Computed values

Calculations on R3m InGaZnO₄ with 11.1% of the Zn atoms replaced by P (1.4×10²¹ cm⁻³) (crystalline, Ga and Zn in distinct layers, ordered neutral dopants, lattice constants fixed at pristine r2SCAN values, dopant site symmetry m, SOC neglected) with HSE06 on r2SCAN geometries (remark: not checked against measurements; the host is distorted throughout the cell; another form is close in energy, and other methods may prefer it; one dopant per cell can't show mixed charge states) yield a number of free electrons per dopant of 1. With LAK on r2SCAN geometries, we obtain for BAs (space group F-43m) doped with 5.7×10²⁰ cm⁻³ Si occupying 1.56% of the B sublattice (periodic charge-neutral doping, pristine r2SCAN lattice constants, SOC not included) (remark: not checked against measurements) a number of free electrons per dopant of 1. Calculations on Si-doped BP (F-43m, 6.25% of B sites substituted, 2.7×10²¹ cm⁻³) (periodic charge-neutral doping, pristine r2SCAN lattice constants, SOC not included) with r²SCAN (remark: not checked against measurements) yield a number of free electrons per dopant of 1. Calculations on Zn₂SnO₄ (P₄₁₂₂):Ce_Zn 12.5%, 3.1×10²¹ cm⁻³ (r2SCAN cell dimensions of the dopant-free crystal, periodic neutral dopants on 4-coordinate sites with O ligands, spin-orbit effects excluded) with r²SCAN (remark: not checked against measurements; one dopant per cell can't show mixed charge states) yield a number of free electrons per dopant of 1. With r²SCAN, we obtain for cubic BN (F-43m) containing 2.7×10²¹ cm⁻³ substitutional Sn on B sites (3.12% site fraction) (periodic charge-neutral doping, pristine r2SCAN lattice constants, SOC not included) (remark: not checked against measurements) a number of free electrons per dopant of 1. Calculations on cubic BN (F-43m) containing 5.3×10²¹ cm⁻³ substitutional Si on B sites (6.25% site fraction) (periodic charge-neutral doping, pristine r2SCAN lattice constants, SOC not included) with r²SCAN (remark: not checked against measurements) yield a number of free electrons per dopant of 1. Calculations on R3m InGaZnO₄ with 11.1% of the Zn atoms replaced by La (1.4×10²¹ cm⁻³) (host crystal with unmixed Ga and Zn layers at its undoped r2SCAN lattice constants, regularly spaced neutral dopants, without spin-orbit effects) with TASK on r2SCAN geometries (remark: not checked against measurements) yield a number of free electrons per dopant of 1. With r²SCAN, we obtain for Zn-site-doped ZnO (P63mc, [P]/([P]+[Zn]) = 6.25%, N_P = 2.6×10²¹ cm⁻³) (neutral dopant superlattice, lattice fixed at the undoped r2SCAN value, C_s site, without SOC) (remark: not checked against measurements; one dopant per cell can't show mixed charge states) a number of free electrons per dopant of 1. Calculations on cubic ZnS (F-43m) with Br on 6.25% of the S sites (1.6×10²¹ cm⁻³) (periodic array of neutral dopants, at the undoped r2SCAN lattice, no spin-orbit coupling) with LAK on r2SCAN geometries (remark: not checked against measurements) yield a number of free electrons per dopant of 1. With TASK on r2SCAN geometries, we obtain for β-Ga₂O₃:Ta (C2/m) with [Ta] = 1.6×10²¹ cm⁻³ (4.17% of the Ga sites) (charge-neutral periodic doping, site bonded to 6 oxygen atoms, cell fixed to the undoped r2SCAN lattice, dopant site symmetry m, no spin-orbit interaction) (remark: not checked against measurements; one dopant per cell can't show mixed charge states; dopant states pin the Fermi level, so the carrier count is an estimate) a number of free electrons per dopant of 0.74. With LAK on r2SCAN geometries, we obtain for α-Ga2O3 (R-3c) with Ge on 6.25% of the Ga sites (2.6×10²¹ cm⁻³) (periodic array of neutral dopants, at the undoped r2SCAN lattice, no spin-orbit coupling) (remark: not checked against measurements) a number of free electrons per dopant of 1.